First-principles data

formula, case, theory, remark, result
gaseous WCl5(NiPr2), name: pentachloro(diisopropylamido)tungsten, ωB97M-V//ωB97X-D3(BJ), the ion is at best metastable, energy change of the cation on relaxation from the neutral geometry -0.92 eV
gaseous SbCl3(py), name: trichloro(pyridine)antimony, ωB97M-V//ωB97X-D3(BJ), -, energy change of the cation on relaxation from the neutral geometry -0.79 eV; ΔE for relaxation of the anion from the neutral geometry to a weakly bound fragment complex -1.48 eV
gaseous PtCp2, name: bis(cyclopentadienyl)platinum, ωB97M-V//ωB97X-D3(BJ), -, "energy change of the cation on relaxation from the neutral geometry -0.95 eV; energy of the relaxed, rearranged anion relative to the anion at the neutral geometry -0.82 eV"